hcp Co, V_Co-mediated Mn_Co diffusion, path: the lowest for long-range travel by RPBE -> migration barrier 0.83 eV
hydroxylated m-HfO2(-111) with terminal and bridging OH coverages of 2.3 and 2.3 nm⁻², C atom (bonded to 2 H, C and I) of intact adsorbed EtI, coverage 0.76 per nm² by r²SCAN ΔSCF on r²SCAN+rVV10 geometries (remark: its lab check passed, but had no case like this) -> core-level C 1s binding energy (from the vacuum level of the adsorbate-free surface, calibrated to one measured line) 290.81 eV
monoclinic ZrO2 (P2_1/c), substitutional In impurity at the Zr site, charge -1, no free-carrier scattering, 1e20 defects/cm³ by PBEsol (partly with r²SCAN force constants) + T-matrix and Boltzmann transport (remark: the same calculation in r2SCAN missed its lab check on dopants that give free carriers; the host's anharmonic force constants fit less well than usual) -> mean phonon-defect scattering rate from the mass change alone (1.5 THz) 0.039 ns⁻¹, mean phonon-defect scattering rate from the mass change alone (2 THz) 0.14 ns⁻¹, mean phonon-defect scattering rate from the mass change alone (3 THz) 1.3 ns⁻¹, mean phonon-defect scattering rate from the mass change alone (4 THz) 4.4 ns⁻¹, mean phonon-defect scattering rate from the mass change alone (6 THz) 5.2 ns⁻¹, mean phonon-defect scattering rate from the mass change alone (8 THz) 6.0 ns⁻¹
Al0.75Sc0.25N, layered hexagonal, buckling suppressed by constraint, B dopant on 8.33% of cation sites, clamped to the wurtzite phase's (0001) plane at +3% biaxial strain, one quasi-random Al32Sc12B4N48 cell by PBEsol (remark: not checked against measurements) -> energy relative to the wurtzite film 84.9 meV per formula unit
Si(100)-(2×1) with coadsorbed NH2 and H (one pair per dimer, all NH2 along one edge of the dimer row), band of the bend of NH bonded to Mo and Si (the lower in wavenumber of 2 such; one mode per cell) at the reacting site after the step N-H* + MoO2Cl2 → N-MoO2Cl* + HCl, 1.2 nm² cell by PBEsol (remark: the product may have lower forms) -> harmonic wavenumber 816 cm-1
amorphous InGaZnO4 with 6.9 × 10¹⁴ OH groups/cm², reaction O-InMe(dmp)* + H2O → O-In(OH)(dmp)* + CH4 (co-reactant's ligand exchange; following O-H* + InMe2(dmp) → O-InMe(dmp)* + CH4; the grafted In is bonded to two O of the surface; dmp = 3-dimethylaminopropyl), 1.16 nm² cell by transition-state theory on rev-vdW-DF2//r²SCAN+rVV10 (remark: r2SCAN+rVV10 missed its lab check on barriers; one patch of a glass that a learned potential made; the barrier may be largely the molecule's release from another site) -> log10 of the rate of crossing the barrier in s⁻¹ (from the gas at 1 Torr, per free site, 100 °C) -5.9, log10 of the rate of crossing the barrier in s⁻¹ (from the gas at 1 Torr, per free site, 200 °C) -4.2, log10 of the rate of crossing the barrier in s⁻¹ (from the gas at 1 Torr, per free site, 300 °C) -3.0, log10 of the rate of crossing the barrier in s⁻¹ (from the gas at 1 Torr, per free site, 400 °C) -2.2, log10 of the rate constant of crossing the barrier in s⁻¹ (from the adsorbed state, 100 °C) -4.0, log10 of the rate constant of crossing the barrier in s⁻¹ (from the adsorbed state, 200 °C) -0.2
thermal ALD of RhSi on Si-terminated MnP-type RhSi(011) (b < a < c) using RhCl3 followed by SiH4 and then H2, doses: 10 Pa for 2 s then 100 Pa for 10 s then 100 Pa for 10 s, with 5 s purges by a mean-field microkinetic model on rev-vdW-DF2 (worse than guessing on published processes) (remark: this model missed its lab check; growth from the precursor alone may be false; some by-products' volatility is assumed; saturation is unsure, as dense layers rebuild the surface; by-products leave only because the model's crowding weakens their binding; unlimited, CVD-like growth from an endless supply of gas; the amount may depend on the film's assumed reach; growth may be false, as a reactant would probably just condense) -> net Rh growth per cycle (200 °C) 26 atoms/nm², net Si growth per cycle (200 °C) 34 atoms/nm²
the reaction Ti(N(CH3)2)(NH3)(Cp)* → Ti(HN(CH3)2)(NH2)(Cp)* on N/Ti-terminated TiN(100) by rev-vdW-DF2 (remark: this method puts whole depositions too far uphill) -> reaction energy (each species adsorbed separately) -0.01 eV
rutile TiO2 (P4_2/mnm), complex formed by H in an interstitial position and H in an interstitial position, charge +1, spin 1/2, about C1 symmetry, nucleus: O with 3 Ti at 1.87 to 2.03 Å, 2.03 Å from the atom with the most spin by r²SCAN on HSE06 geometries (remark: this charge is never the stable one; in a test radical the isotropic part was over 25% off the all-electron value) -> isotropic ¹⁷O hyperfine coupling a 3.74 MHz, axial ¹⁷O hyperfine coupling b (A∥ = a + 2b) -2.04 MHz
hydrogen interstitial defect in amorphous In-Ga-Zn oxide of metal composition In:Ga:Zn = 3:1:1, Fermi level at the conduction band minimum, against ½H2 by HSE06 (relaxed in HSE06) (remark: a learned potential made the glass; the activation energy is too high, to judge by measurements) -> standard deviation over samples of the lowest formation energy plus long-range migration barrier (charge +1) 0.13 eV
homonuclear pair of neutral silicon atoms in isolation, lowest electronic state found, spin-unrestricted by scalar-relativistic PBE0 (remark: unlike r2SCAN's) -> net number of unpaired spins (0.125 Å apart) 2
reaction Ru(cymene)(chd)* → Ru(cyclo[C(C(CH3)2)CHCHC(CH3)CHCH])(chd)* + H* on Ru(0001) precovered with 5.0 H per nm², 1.59 nm² cell, chd: 1,3-cyclohexadiene, cymene: p-cymene by harmonic transition-state theory on r²SCAN+rVV10//rev-vdW-DF2 (remark: the same calculation in rev-vdW-DF2 missed its lab check on clean surfaces' barriers; the search may have missed a lower arrangement of the layer; may be too fast, as any rise to the separated fragments isn't counted) -> log10 of the forward rate constant in s⁻¹ (200 °C) 11.0, log10 of the forward rate constant in s⁻¹ (300 °C) 11.3, log10 of the forward rate constant in s⁻¹ (400 °C) 11.6